- rhombohedral Ti$_2$Be$_2$C$_3$ (space group No. 166): r2SCAN E$_f$ -0.67 eV/atom
- rhombohedral Cs$_8$HgTl$_4$In$_6$ (space group No. 161): r²SCAN+rVV10 net spin moment 0.00 μ_B/atom
- BaAg8 (space group Imm2): r2SCAN compression modulus 67 GPa
- KNdTi2O6 (space group Fm-3m), (110) surface: r²SCAN+rVV10 E$_{surf}$ 1.22 J/m2
- orthorhombic OsTe$_3$ (space group No. 58), (100) face: r²SCAN+rVV10 work function Φ 4.72 eV
- monoclinic Na$_2$PO$_3$ (space group No. 12): r²SCAN+rVV10 E$_f$ -2.31 eV/atom
- rhombohedral ordered Sn$_{0.125}$Ge$_{0.875}$Te (space group No. 160): r²SCAN+rVV10 (remark: without LO-TO splitting) maximum zone-center phonon frequency (no LO-TO splitting) 181 cm-1
- monoclinic NH$_4$In$_4$IBr$_4$ (space group No. 8): DD-RSH-CAM with spin-orbit coupling calculated DD-RSH-CAM E$_g$(min. direct) − E$_g$(fundamental) 0.07 eV
- orthorhombic InTaO$_3$F$_2$ (space group No. 51): HSE06 net spin moment 0.00 μ_B/atom
- CoBe5 (space group F-43m): r2SCAN shear modulus 146 GPa, Young's modulus E 332 GPa
- bcc Ta: r2SCAN compression modulus 203 GPa; vs experiment: bulk modulus 194 GPa (bcc, ultrasonic)
- TiAl7 (space group P4/mmm): r2SCAN density 3.10 g/cc, E$_{compound}$ − E$_{competing}$ phases 52 meV atom⁻¹, cohesion energy 3.90 eV/atom, electronic density of states at the Fermi level N(E$_F$) 0.56 per eV per atom